Computed values

Q: What does HSE06 give for an O vacancy near the interface of amorphous HfO2 on amorphous In2O3 (0.5 Å into the amorphous In2O3 from interface 2, at a site bonded to 1 Hf + 2 In) (remark: one site in one model; one charge is only metastable; the glass itself may hold the carrier; this method missed its lab check; includes rebonding)?
A: The E − E_V of amorphous In2O3 for the vertical 0 → +1 transition is 1.40 eV, the relaxation energy after the vertical transition from charge 0 to +1 is 0.99 eV and the mass-weighted distortion ΔQ (+1/0) is 7.0 amu^½ Å.